According to DFT-PBEsol, ScSi2NbO8 [I-4m2] has a density of 4.295 g/cm³, a mean distance to the nearest neighbour of 1.704 Å, a lattice constant a of 6.488 Å, a lattice constant c of 5.916 Å and a mean distance from the Sc site to its 8 nearest neighbours of 2.189 Å.

According to DFT-PBE, K1 Nb1 S3 [R3m] has a density of 3.137 g/cm³, a mean distance to the nearest neighbour of 2.512 Å, a lattice constant a of 6.927 Å, a lattice constant c of 8.720 Å and a mean distance from the S site to its first shell of neighbours of 2.278 Å.

At the DFT-PBEsol level, Al3 Ga1 N4 [P3m1] shows a density of 4.013 g/cm³, a mean distance to the nearest neighbour of 1.903 Å, a lattice constant a of 3.130 Å, a lattice constant c of 10.08 Å and a mean distance from the Ga site to its 4 nearest neighbours of 1.934 Å.

According to DFT-PBEsol, Cd1 Si1 Zn1 [Fmmm] has a density of 6.473 g/cm³, a mean distance to the nearest neighbour of 2.630 Å, a lattice constant a of 5.264 Å, a lattice constant b of 8.313 Å, a lattice constant c of 9.654 Å and a mean distance from the Zn site to its 10 nearest neighbours of 2.748 Å.